We ran HSE06 ΔSCF on r2SCAN geometries on the gallium-potassium pair (Ga_Si–K_i) in α-quartz silicon(IV) oxide (charge 0, atom: K with 8 O at 2.38 to 3.09 Å, 1 Ga at 2.98 Å and 1 Si at 2.98 Å, part of the defect) (remark: such values missed their lab check, which had only other elements) and found that its core-level K 2p binding-energy shift (relative to interstitial K at charge +1) is -1.08 eV.